First-principles data

Formula & Symmetry & System & Method & Remark & Result \\
\hline
Ir$_3$AlY$_2$ & R$\bar{3}$m & - & revTPSS & - & density of states within about 0.4 eV of the Fermi level 0.578 states/eV per atom \\
LaYPdCu & F-43m & Ag substituting for Cu, 1 in 8 & DFT-r2SCAN & - & density of states within about 0.4 eV of the Fermi level 0.699 states/eV per atom \\
CuAu3Ag6 & C2 & - & GAM & doubtful: the k-mesh, or the interpolation on it, may be too coarse & density of states within about 0.4 eV of the Fermi level 0.260 states/eV per atom \\
La3In5 & Cmcm & - & DFT-r2SCAN & - & density of states within about 0.4 eV of the Fermi level 0.699 states/eV per atom \\
NiPd$_3$Si$_4$ & Pm & substitutional gallium impurity at the silicon site (Ga$_{\mathrm{Si}}$) (site 2 of 4), substituted fraction x = 1/16 & DFT-r2SCAN & - & density of states within about 0.4 eV of the Fermi level 0.268 states/eV per atom \\
Bi$_8$Ag$_3$Ca$_4$ & P$\bar{4}$m2 & neutral vacancy on the bismuth sublattice (V$_{\mathrm{Bi}}$) (site 2 of 4), 30-atom simulation cell & DFT-r2SCAN & - & density of states within about 0.4 eV of the Fermi level 0.429 states/eV per atom \\
WC-type ZrTe & - & - & DFT-r2SCAN & - & density of states within about 0.4 eV of the Fermi level 0.233 states/eV per atom; shear modulus (Hill average) 59.34 GPa; Young's modulus (Hill average) 148.6 GPa; elastic constant C11 138.1 GPa; elastic constant C12 61.68 GPa; elastic constant C13 80.41 GPa \\
PdPt$_{14}$W & P4/mmm & neutral vacancy on the platinum sublattice (V$_{\mathrm{Pt}}$) (site 4 of 5), 32-atom simulation cell & DFT-HSE06 & - & density of states within about 0.4 eV of the Fermi level 0.830 states/eV per atom \\
Bi$_3$In$_3$Se$_8$ & R$\bar{3}$m & substitutional tellurium impurity at the bismuth site (Te$_{\mathrm{Bi}}$), substituted fraction x = 1/6 & DFT-HSE06 & - & density of states within about 0.4 eV of the Fermi level 0.195 states/eV per atom \\
Ti$_2$SiN & P6$_3$/mmc & - & r²SCAN+SOC & - & density of states within about 0.4 eV of the Fermi level 0.403 states/eV per atom \\
FeCoNiGa & I-4m2 & - & SCAN+rVV10 & - & density of states within about 0.4 eV of the Fermi level 0.491 states/eV per atom; spin polarisation near the Fermi level -23.21 %; largest spin moment on one atom 2.936 μB \\
Y$_6$As$_2$Sb$_3$Bi & P$\bar{1}$ & neutral vacancy on the yttrium sublattice (V$_{\mathrm{Y}}$) (next to 2 As, 1 Bi and 3 Sb), 36-atom simulation cell & DFT-PBEsol & - & density of states within about 0.4 eV of the Fermi level 0.313 states/eV per atom \\